W2RuB2 (Immm) by r2SCAN => W 5d partial density of states at the Fermi level per eV per W atom 0.47, Ru 4d partial density of states at the Fermi level per eV per Ru atom 0.64, B 2p partial density of states at the Fermi level per eV per B atom 0.075
rhombohedral BaPt2Zn (R-3m) by r2SCAN => Ba 5d partial density of states at the Fermi level per eV per Ba atom 0.45, Pt 5d partial density of states at the Fermi level per eV per Pt atom 0.33, Zn 3d partial density of states at the Fermi level per eV per Zn atom 0.020
monoclinic Ta3Rh7 (C2/m) by r2SCAN => Ta 5d partial density of states at the Fermi level per eV per Ta atom 0.39, Rh 4d partial density of states at the Fermi level per eV per Rh atom 0.68
monoclinic Ag2GaSe2S (Cc) by r2SCAN => Ag 4d partial density of states at the Fermi level per eV per Ag atom 0.45, Ga 4s partial density of states at the Fermi level per eV per Ga atom 0.007, Ga 4p partial density of states at the Fermi level per eV per Ga atom 0.040, Se 4p partial density of states at the Fermi level per eV per Se atom 0.87, S 3p partial density of states at the Fermi level per eV per S atom 0.84
orthorhombic Sc2AlB6 (Pbam) by r2SCAN => Sc 3d partial density of states at the Fermi level per eV per Sc atom 0.37, Al 3p partial density of states at the Fermi level per eV per Al atom 0.037, B 2p partial density of states at the Fermi level per eV per B atom 0.091
tetragonal Mg14AgIn (P4/mmm) by r2SCAN => Ag 4d partial density of states at the Fermi level per eV per Ag atom 0.032, In 5s partial density of states at the Fermi level per eV per In atom 0.057, In 5p partial density of states at the Fermi level per eV per In atom 0.50
tetragonal ZrNi4Si2 (P42/mnm) by r2SCAN => Zr 4d partial density of states at the Fermi level per eV per Zr atom 0.96, Ni 3d partial density of states at the Fermi level per eV per Ni atom 0.72, Si 3p partial density of states at the Fermi level per eV per Si atom 0.37
HfPSe (P4/nmm) by r2SCAN+rVV10 => Hf 5d partial density of states at the Fermi level per eV per Hf atom 0.43, P 3p partial density of states at the Fermi level per eV per P atom 0.10, Se 4p partial density of states at the Fermi level per eV per Se atom 0.084
hexagonal Ti5Ga4 (P63/mcm) by r2SCAN => Ti 3d partial density of states at the Fermi level per eV per Ti atom 1.21, Ga 4s partial density of states at the Fermi level per eV per Ga atom 0.015, Ga 4p partial density of states at the Fermi level per eV per Ga atom 0.27
tetragonal Pt2AgGa2 (P4/mbm) by r2SCAN => Pt 5d partial density of states at the Fermi level per eV per Pt atom 0.18, Ag 4d partial density of states at the Fermi level per eV per Ag atom 0.034, Ga 4s partial density of states at the Fermi level per eV per Ga atom 0.030, Ga 4p partial density of states at the Fermi level per eV per Ga atom 0.21
tetragonal CaRh2PdB (P4/mmm) by r2SCAN => Ca 3d partial density of states at the Fermi level per eV per Ca atom 0.11, Rh 4d partial density of states at the Fermi level per eV per Rh atom 1.15, Pd 4d partial density of states at the Fermi level per eV per Pd atom 0.54, B 2p partial density of states at the Fermi level per eV per B atom 0.12
cubic V3Si by r2SCAN => V 3d partial density of states at the Fermi level per eV per V atom 1.41, Si 3p partial density of states at the Fermi level per eV per Si atom 0.19
TiTaPdCu (P4mm) by r2SCAN => Ti 3d partial density of states at the Fermi level per eV per Ti atom 0.53, Ta 5d partial density of states at the Fermi level per eV per Ta atom 0.71, Pd 4d partial density of states at the Fermi level per eV per Pd atom 0.15, Cu 3d partial density of states at the Fermi level per eV per Cu atom 0.085
hexagonal Sc3Zr3MnTe2 (P-62m) by r2SCAN => Sc 3d partial density of states at the Fermi level per eV per Sc atom 0.84, Zr 4d partial density of states at the Fermi level per eV per Zr atom 0.67, Mn 3d partial density of states at the Fermi level per eV per Mn atom 0.25, Te 5s partial density of states at the Fermi level per eV per Te atom 0.007, Te 5p partial density of states at the Fermi level per eV per Te atom 0.036
hexagonal Ti4AlPN2 (P-6m2) by r2SCAN => Ti 3d partial density of states at the Fermi level per eV per Ti atom 0.54, Al 3p partial density of states at the Fermi level per eV per Al atom 0.14, P 3p partial density of states at the Fermi level per eV per P atom 0.046, N 2p partial density of states at the Fermi level per eV per N atom 0.029
rhombohedral Y3ZrFe8 (R3m) by r2SCAN => Y 4d partial density of states at the Fermi level per eV per Y atom 0.41, Zr 4d partial density of states at the Fermi level per eV per Zr atom 0.36, Fe 3d partial density of states at the Fermi level per eV per Fe atom 0.49